First-principles data

With SevenNet-l3i5 (machine-learned potential), we obtain for Fe7InCN (space group F-43m) an energy of formation of 0.00 eV/atom.
Calculations on Pd2AsTe (space group P-6m2) with WC (remark: doubtful: it includes the strain energy of another functional's geometry) yield an energy of formation of -0.27 eV/atom.
With hybrid DFT (HSE06), we obtain for MnFe3PtNi3 (space group Imm2) (remark: doubtful: it includes the strain energy of another functional's geometry) an energy of formation of -0.30 eV/atom.
Calculations on NaCu3ZrTe2S2 (space group Cmm2) with DFT (r2SCAN) yield an energy of formation of -0.75 eV/atom.
With DFT (r2SCAN), we obtain for Fe3Ni (space group Immm) (remark: doubtful: it includes the strain energy of another functional's geometry) an energy of formation of -0.02 eV/atom.
Calculations on LaNb2O6 (space group C2/m) with SevenNet-l3i5 (machine-learned potential) yield an energy of formation of -2.84 eV/atom.
Calculations on Ag3Te (space group P63/mmc) with OFR2 (remark: doubtful: it includes the strain energy of another functional's geometry) yield an energy of formation of 0.04 eV/atom.
Calculations on Ga2GeO5 (space group Cmcm) with DFT (r2SCAN) yield an energy of formation of -1.96 eV/atom.
Calculations on Ta2Rh2In (space group I4/mmm) with TM (remark: doubtful: it includes the strain energy of another functional's geometry) yield an energy of formation of -0.44 eV/atom.
Calculations on RuPt3 (space group P4/mmm) with PET-MAD-S 1.6 (machine-learned potential) yield an energy of formation of 0.01 eV/atom.
With PET-OMat-S (machine-learned potential), we obtain for NbSnTeS2Se (space group Cm) (remark: doubtful: it includes the strain energy of another functional's geometry) an energy of formation of -0.49 eV/atom.
Calculations on MgZn6Ga2 (space group Immm) with r2SCAN+D3(BJ) yield an energy of formation of 0.05 eV/atom.
Calculations on La5TaNbO12 (space group C2) with MACE-MPA-0 (machine-learned potential) yield an energy of formation of -3.45 eV/atom.
Calculations on Sn3Ge2SiC2 (space group Pm) with DFT (r2SCAN) yield an energy of formation of 0.68 eV/atom.
With DFT (PBEsol), we obtain for In5Ga2N7 (space group I-4m2) an energy of formation of -0.12 eV/atom.
Calculations on Fe2Ru3CoAl6 (space group Amm2) with PET-OMat-S (machine-learned potential) yield an energy of formation of -0.53 eV/atom.